Calculated properties

According to HSE06, an O atom (bonded to 3 Hf at 2.00 to 2.21 Å; 1.8 Å from the defect's centre; 1.8 Å into the amorphous HfO2 from the interface) at an O vacancy (charge +2; 1.8 Å into the amorphous HfO2 from the interface) in a stack of amorphous InGaZnO$_{4}$ capped with amorphous HfO$_{2}$ (remark: one small model of the interface) has an IAO atomic charge of oxygen in the electronic ground state of -0.76 e.
According to a mean-field microkinetic model on rev-vdW-DF2 (worse than guessing on published processes), thermal ALD of NiSi on Ni/Si-terminated NiSi(010) (axes b < a < c) from Ni(acac)2, then SiH2Cl2 (doses: 10 Pa for 2 s then 100 Pa for 10 s, with 5 s purges, acac: acetylacetonate) (remark: this model missed its lab check; the precursor already loosens a ligand as it lands; the model has no sink for the precursor's carbon, so any that stays limits growth; saturation is unsure, as dense layers rebuild the surface; no growth of NiSi, with solid SiO2 favoured; that may be false, as this functional puts deposition too far uphill) has a net Ni atom uptake per ALD cycle at 400 °C of 0.00 atoms/nm² and a net Si atom uptake per ALD cycle at 400 °C of 0.00 atoms/nm².